Computed values

Task: estimate the r²SCAN+rVV10 result for the (210) face of Ag2 Br2 Cl2 Zn1 (Pmn2$_{1}$, No. 31).
Answer: surface energy 0.27 J/m²

Task: estimate the r²SCAN+rVV10 result for the (116) surface of RbLiZnS2 (I-4m2).
Answer: surface energy 0.55 J/m²